Simulation summary

- H interstitial close to the Si(110)/SiO2 interface, 3.4 Å from interface 2 into the Si, q = +1: bonded to 2 Si, q = -1: bonded to 1 Si: DFT (r2SCAN) (remark: one site in one model; a metastable level in HSE06; its depth differs with its charge; the same calculation in HSE06 missed its lab check) transition level above valence band of Si (+1/0) 0.59 eV, transition level above valence band of Si (0/-1) 0.74 eV